Simulation summary

r²SCAN+rVV10 predicts that the band of the Hf-O stretch of O bonded to C and Hf (mixed with the O-C stretch of CH3 bonded to O; 2 modes per cell) at the reacting site after the step Si-H* + Hf(OMe)4 → Si-Hf(OMe)3* + MeOH on H-terminated Si(100)-(2×1) (one H per dimer atom) (simulation cell of 1.2 nm²) (remark: the product may have lower forms) has a lowest harmonic frequency in the band of 497 cm-1 and a harmonic wavenumber of the highest mode in the band of 505 cm-1.

harmonic transition-state theory on RPBE//rev-vdW-DF2 gives the reaction C2H5* + O* → C2H4* + OH* on Ir(100) (remark: a lower path, on which other bonds change too, may exist) a log10(k_f/s⁻¹) at 200 °C, per site at unit coverages of 3.3, a log10(k_f/s⁻¹) at 300 °C, per site at unit coverages of 4.7, a log10(k_f/s⁻¹) at 400 °C, per site at unit coverages of 5.8 and a log10 of the backward rate constant in site⁻¹ s⁻¹ at 300 °C and unit coverages of 1.4.

LAK on r²SCAN geometries gives BAs (F-43m) with Si on 6.25% of the As sites (2.3×10²¹ cm⁻³) (periodic array of neutral dopants, at the undoped r2SCAN lattice, no spin-orbit coupling) (remark: the same calculation in HSE06 missed its lab check) an optical mass m_opt of the pristine host in the rigid-band approximation (RBA) at equivalent hole doping of 0.388 m₀ and an unscreened Drude plasma frequency of the pure host with equivalent rigid-band hole doping of 2.85 eV.

HSE06 predicts that the vacancy–H complex (V(Hf)–H(i)) in monoclinic HfO2 (P2_1/c) (net magnetization 0 μB (q = +1), 1 μB (q = 0), metastable geometry for q = +1) (remark: may be a broken-symmetry spin state; from an extrapolated curve; such values missed their lab check) has a relaxation energy in charge state +1, from the equilibrium geometry of charge state 0 of 0.90 eV and a Huang–Rhys factor S for relaxation in charge state +1 from the geometry of charge state 0 of 29.

optB86b-vdW on r²SCAN geometries predicts that dissolved Ag in Mo3Si (Pm-3n) (rich limits set by the pure elements or spontaneous vacancies, ignoring other compounds) (remark: not checked against measurements) has an equilibrium E_a for interstitial diffusion from the ground-state site, Mo-rich of 7.50 eV and an equilibrium E_a for interstitial diffusion from the ground-state site, Si-rich of 6.27 eV.

r2SCAN gives an O atom (bonded to 2 In and 1 Zn; to 2 In and 2 Zn without the defect; 2.84 Å from the defect) at an O vacancy holding one H (charge -1; as H on metal; the missing O was bonded to 3 Zn; nearest metals Zn at 1.7 Å, Zn at 1.7 Å, Zn at 2.8 Å, Zn at 3.1 Å and In at 3.1 Å) in amorphous In-Zn oxide (In:Zn = 1:2) (remark: not checked against measurements; a learned potential made the glass; it may ionize in a larger cell; metals trap two of the electrons, and in HSE06 such forms are almost never as stable as charge +1; includes a lasting rearrangement of the glass; without the cell's charged background, about 0.2 eV higher per unit of positive charge; with the core hole its sign may differ) an initial-state O 1s core-level binding energy shift relative to the O average in the defect-free film of -0.48 eV and a ΔE_B(O 1s, initial state) with respect to the same site in the defect-free cell of -0.55 eV.

HSE06 predicts that the La–vacancy complex (La(Al)–V(O)) in α-Al2O3 (M_tot = 1 μ_B at q = +1, M_tot = 0 μ_B at q = 0) has a (+1/0) CTL above the VBM of 4.69 eV and a (+1/0) CTL below the CBM of 3.42 eV.

r2SCAN predicts that the La–H complex (La(Zr)–H(i)) in HfZrO4 (Pc) (polar orthorhombic phase, Hf and Zr in alternate (001) planes, charge -2, atom: Zr with 7 O at 2.10 to 2.34 Å and 1 H at 2.12 Å, 2.1 Å from the defect) has a Zr Bader charge q (ground state) of 2.61 e and a defect-induced change in the Bader charge on zirconium of -0.06 e.